DFT results

Crystal; Space group; Case; Functional; Remark; Result
hydroxylated rutile SnO₂(110) with terminal OH groups at 4.7 per nm² and bridging OH groups at 4.7 per nm²; -; "O atom (in CH3O3S; bonded to S, and to Sn of the surface) of the adsorbed product of the step OH* + MeSO3H → O3SMe* + H2O, surface coverage 0.78 nm⁻²"; r²SCAN on r²SCAN+rVV10 geometries; the product may have lower forms; "O Bader charge (ground state) -1.37 e; Bader atomic charge q(O) in the core-hole final state, hole charge counted -0.79 e; Bader electron gain ΔN of the adsorbate in response to core ionization (overestimates the transferred charge) 0.18"
HfSiO₄ in the amorphous state; -; reaction Si-O + NH3 → Si-NH2 + H-O of one molecule with one Si-O bond, lowest of all such bonds tested; rev-vdW-DF2 on r²SCAN+rVV10 geometries; "barely checked against measurements; a learned potential made the glass; probably about 0.2 eV too low, to judge by coupled cluster on molecules; the search is unsure in glasses with a metal; the attacked bond doesn't fully break"; ΔE‡ (relative to the separated gas molecule and glass) 0.13 eV
Pd6 cluster adsorbed on clean RuO₂(110); -; adsorption only, no surface reaction; RPBE; "the same calculation in r2SCAN+rVV10 missed its lab check; the slab's magnetism may be an artefact"; total energy difference, heaped or upright configuration minus flat-lying configuration -0.29 eV
amorphous In-Ga oxide (In:Ga = 2:1); -; "Ga atom (bonded to 4 O; to 5 O without the defect; 2.43 Å from the defect) at interstitial H (charge -1; as a hydroxyl; nearest metals Ga at 2.4 Å, In at 2.5 Å, In at 2.6 Å, In at 2.6 Å and In at 2.9 Å)"; r2SCAN meta-GGA; "such values missed their lab check; a learned potential made the glass; it may ionize in a larger cell; metals trap two of the electrons, and in HSE06 such forms are almost never as stable as charge +1"; "NQCC C_Q for Ga-71 -22.7 MHz; η (EFG) 0.39"
BN; F-43m; Cu on B's site, charge -1, 1 unpaired electron, no free-carrier scattering, 1e20 defects/cm³; r²SCAN + T-matrix and Boltzmann transport; "this method missed its lab check on dopants that give free carriers; leaves out scattering by the defect's spin or reorientation; rough, as its electronic state depends on the k-points; the force constants are rough"; "average defect scattering rate of 3 THz phonons from mass contrast alone 0.49 ns⁻¹; average defect scattering rate of 4 THz phonons from mass contrast alone 1.9 ns⁻¹; average defect scattering rate of 6 THz phonons from mass contrast alone 20 ns⁻¹; average defect scattering rate of 8 THz phonons from mass contrast alone 240 ns⁻¹; average defect scattering rate of 12 THz phonons from mass contrast alone 130 ns⁻¹; average defect scattering rate of 16 THz phonons from mass contrast alone 66 ns⁻¹"
ligand-exchange pathway from TiHF₃ + AlH₃ to TiH₂F₂ + AlH₂F in the gas phase; -; -; ωB97M-V//ωB97X-D3(BJ); not checked against measurements; "molar reaction enthalpy ΔrH at T = 298 K 24.9 kJ mol⁻¹; ΔrG(100 °C, 1 bar) 18.5 kJ mol⁻¹; ΔrG(200 °C, 1 bar) 16.8 kJ mol⁻¹; ΔrG(300 °C, 1 bar) 15.1 kJ mol⁻¹; ΔrG(400 °C, 1 bar) 13.3 kJ mol⁻¹"
hydroxylated α-cristobalite SiO₂(101) (single silanols, 4.9 OH/nm²); -; "C atom (in a molecule with no bond to the surface; bonded to 3 H and C; one of 3 alike) of intact adsorbed tBuNHNH2, surface coverage 0.61 nm⁻²"; HSE06 ΔSCF on r²SCAN+rVV10 geometries; its lab check passed, but had no case like this; C 1s core-level binding energy (CLBE, from the surface's pre-adsorption vacuum level, aligned to one measured peak) 290.79 eV
WS₂ (tungsten sulfide); #194; 2H, tensile loading ∥ [101̄0], uniaxial stress state; rev-vdW-DF2; -; "Cauchy stress at 30% tensile strain 27.6 GPa; Cauchy stress at 32.5% tensile strain 26.3 GPa"